Simulation summary

| crystal | symmetry | theory | result |
|---|---|---|---|
| SrPbF4 | P4/mmm, no. 123 | DFT (r2SCAN) | EFG Vzz (Sr) 0.36 ×10²¹ V/m²; η of the EFG at Sr 0.00; abs(CQ) for Sr 2.63 MHz; highest-frequency Sr NQR line 0.438 MHz; EFG Vzz (Pb) -0.32 ×10²¹ V/m²; η of the EFG at Pb 0.00 |
| YPdAl3 | Pnma | DFT (r2SCAN) | EFG Vzz (Y) 4.24 ×10²¹ V/m²; η of the EFG at Y 0.77; EFG Vzz (Pd) 2.10 ×10²¹ V/m²; η of the EFG at Pd 0.77; abs(CQ) for Pd 33.5 MHz; highest-frequency Pd NQR line 9.22 MHz |
| Ba2Pd4InSn | P-3m1, no. 164 | DFT (r2SCAN) | EFG Vzz (Ba) -13.9 ×10²¹ V/m²; η of the EFG at Ba 0.00; abs(CQ) for Ba 79.2 MHz; highest-frequency Ba NQR line 39.6 MHz; EFG Vzz (In) 19.8 ×10²¹ V/m²; η of the EFG at In 0.00 |
| Sc4C2BiAs | P-6m2, no. 187 | DFT (r2SCAN) | EFG Vzz (As) -12.9 ×10²¹ V/m²; η of the EFG at As 0.00; abs(CQ) for As 96.9 MHz; highest-frequency As NQR line 48.4 MHz |
| Rb2NaSrCl5 | Cmc21, no. 36 | r2SCAN+rVV10 | EFG Vzz (Na) 0.82 ×10²¹ V/m²; η of the EFG at Na 0.23; abs(CQ) for Na 2.07 MHz; highest-frequency Na NQR line 1.04 MHz; EFG Vzz (Sr) 3.38 ×10²¹ V/m²; η of the EFG at Sr 0.15 |
| La8Co4Ag | C2/m | DFT (r2SCAN) | EFG Vzz (Ag) -19.2 ×10²¹ V/m²; η of the EFG at Ag 0.26 |
| Cd2SbAt | I-42d | r2SCAN+rVV10 | EFG Vzz (Cd) -20.3 ×10²¹ V/m²; η of the EFG at Cd 0.33; EFG Vzz (Sb) 0.51 ×10²¹ V/m²; η of the EFG at Sb 0.00; abs(CQ) for Sb 6.66 MHz; highest-frequency Sb NQR line 2.00 MHz |
| C14H14CoN2O4 | P-1, no. 2 | r2SCAN+rVV10 | EFG Vzz (Co) -17.1 ×10²¹ V/m²; η of the EFG at Co 0.12; abs(CQ) for Co 173 MHz; highest-frequency Co NQR line 37.1 MHz |
| Tl2SrF8 | C2/m, no. 12 | DFT (r2SCAN) | EFG Vzz (Tl) 7.49 ×10²¹ V/m²; η of the EFG at Tl 0.11; EFG Vzz (Sr) 4.21 ×10²¹ V/m²; η of the EFG at Sr 0.33; abs(CQ) for Sr 31.0 MHz; highest-frequency Sr NQR line 5.13 MHz |
| CaRh2GaSi | I4mm, no. 107 | DFT (r2SCAN) | EFG Vzz (Ga) 0.35 ×10²¹ V/m²; η of the EFG at Ga 0.00; abs(CQ) for Ga 1.45 MHz; highest-frequency Ga NQR line 0.724 MHz; EFG Vzz (Si) 2.01 ×10²¹ V/m²; η of the EFG at Si 0.00 |
| Sr6ScGa(BO3)6 | R-3, no. 148 | DFT (r2SCAN) | EFG Vzz (Sr) -5.30 ×10²¹ V/m²; η of the EFG at Sr 0.43; abs(CQ) for Sr 39.1 MHz; highest-frequency Sr NQR line 6.41 MHz; EFG Vzz (Sc) -1.50 ×10²¹ V/m²; η of the EFG at Sc 0.00 |
| Fr2TiF6 | P-3m1, no. 164 | r2SCAN+U | EFG Vzz (Fr) 5.40 ×10²¹ V/m²; η of the EFG at Fr 0.00; EFG Vzz (Ti) 1.17 ×10²¹ V/m²; η of the EFG at Ti 0.00; abs(CQ) for Ti 6.98 MHz; highest-frequency Ti NQR line 1.50 MHz |
| AgAu2GeSe4 | I222 | r2SCAN+rVV10 | EFG Vzz (Se) 19.3 ×10²¹ V/m²; η of the EFG at Se 0.85 |
| MnAu6In | C2/m, no. 12 | DFT (r2SCAN) | EFG Vzz (Mn) 0.80 ×10²¹ V/m²; η of the EFG at Mn 0.20; abs(CQ) for Mn 6.38 MHz; highest-frequency Mn NQR line 1.90 MHz; EFG Vzz (In) -3.09 ×10²¹ V/m²; η of the EFG at In 0.54 |
| 1T-TiSe2 | - | r2SCAN+rVV10 | EFG Vzz (Ti) -2.25 ×10²¹ V/m²; η of the EFG at Ti 0.00; abs(CQ) for Ti 13.4 MHz; highest-frequency Ti NQR line 2.88 MHz; EFG Vzz (Se) -3.56 ×10²¹ V/m²; η of the EFG at Se 0.00 |
| In15SnO24 | C2, no. 5 | DFT (r2SCAN) | EFG Vzz (Sn) -4.92 ×10²¹ V/m²; η of the EFG at Sn 0.81 |
| Pr3Ni | Pnma | DFT (r2SCAN) | EFG Vzz (Ni) 4.99 ×10²¹ V/m²; η of the EFG at Ni 0.18; abs(CQ) for Ni 19.6 MHz; highest-frequency Ni NQR line 9.84 MHz |
| AgScI4 | P2/m, no. 10 | r2SCAN+rVV10 | EFG Vzz (Ag) 3.91 ×10²¹ V/m²; η of the EFG at Ag 0.22; EFG Vzz (Sc) -1.73 ×10²¹ V/m²; η of the EFG at Sc 0.02; abs(CQ) for Sc 9.22 MHz; highest-frequency Sc NQR line 1.98 MHz |
| TlSbSiSe4 | P21/m | r2SCAN+rVV10 | EFG Vzz (Tl) 6.35 ×10²¹ V/m²; η of the EFG at Tl 0.52; EFG Vzz (Sb) -9.00 ×10²¹ V/m²; η of the EFG at Sb 0.90; abs(CQ) for Sb 118 MHz; highest-frequency Sb NQR line 31.8 MHz |
| Ca3BiP | P2/m, no. 10 | r2SCAN+rVV10 | EFG Vzz (Bi) -17.3 ×10²¹ V/m²; η of the EFG at Bi 0.76; abs(CQ) for Bi 177 MHz; highest-frequency Bi NQR line 28.0 MHz; EFG Vzz (P) -3.06 ×10²¹ V/m²; η of the EFG at P 0.85 |
| Hf2TiNi4Si4 | Immm | DFT (r2SCAN) | EFG Vzz (Hf) -11.6 ×10²¹ V/m²; η of the EFG at Hf 0.86; abs(CQ) for Hf 949 MHz; highest-frequency Hf NQR line 187 MHz; EFG Vzz (Ti) -1.31 ×10²¹ V/m²; η of the EFG at Ti 0.08 |
| Ca2LuSe3 | P-3m1, no. 164 | DFT (r2SCAN) | EFG Vzz (Ca) -0.16 ×10²¹ V/m²; η of the EFG at Ca 0.00; abs(CQ) for Ca 0.159 MHz; highest-frequency Ca NQR line 0.034 MHz; EFG Vzz (Lu) 0.07 ×10²¹ V/m²; η of the EFG at Lu 0.00 |
| MnPd2F8 | C2/c, no. 15 | r2SCAN+U | EFG Vzz (Mn) -5.47 ×10²¹ V/m²; η of the EFG at Mn 0.43; abs(CQ) for Mn 43.6 MHz; highest-frequency Mn NQR line 12.6 MHz |
| BaRuIrO6 | P312, no. 149 | DFT (r2SCAN) | EFG Vzz (Ba) -5.49 ×10²¹ V/m²; η of the EFG at Ba 0.00; abs(CQ) for Ba 31.4 MHz; highest-frequency Ba NQR line 15.7 MHz; EFG Vzz (Ru) 4.43 ×10²¹ V/m²; η of the EFG at Ru 0.00 |